Calculated properties

| compound | space group | case | method | remark | site spin magnetisation (Voronoi-cell integration) [electrons] |
|---|---|---|---|---|---|
| monoclinic hafnium(IV) oxide | - | N$_{\mathrm{i}}$–Ta$_{\mathrm{Hf}}$, charge +1, spin 1/2, about C1 symmetry, nucleus: O with 2 Hf at 2.07 Å and 1 Ta at 2.09 Å, 2.61 Å from the atom with the most spin | r2SCAN on HSE06 geometries | this charge is never the stable one | 0.029 |
| 4H-carborundum | - | Be$_{\mathrm{Si}}$–B$_{\mathrm{C}}$, 4H polytype, charge -2, spin 1/2, on the hexagonal site of Si and the quasi-cubic site of C, about Cs symmetry, nucleus: Si with 3 C at 1.89 to 1.91 Å and 1 B at 1.91 Å, 1.91 Å from the atom with the most spin | r2SCAN on HSE06 geometries | - | 0.014 |
| ordered Hf$_{0.5}$Zr$_{0.5}$O$_{2}$ | Pc, No. 7 | W$_{\mathrm{Hf}}$–La$_{\mathrm{Zr}}$, polar orthorhombic phase, Hf and Zr in alternate (001) planes, charge 0, spin 1/2, about C1 symmetry, nucleus: Zr with 7 O at 2.03 to 2.26 Å, 3.46 Å from the atom with the most spin | DD-PBE0 on HSE06 geometries | - | 0.004 |